MoAsBr (No. 187) by rSCAN (remark: doubtful: it includes the strain energy of another functional's geometry) -> E_f -0.02 eV per atom
AlBAsSb (No. 25) by r²SCAN -> E_f 0.09 eV per atom
PdInSn (No. 38) by PBE (remark: doubtful: it includes the strain energy of another functional's geometry) -> E_f -0.28 eV per atom
Ga3AlN2As2 (No. 8) by PET-MAD-S 1.6 (machine-learned potential) -> E_f -0.31 eV per atom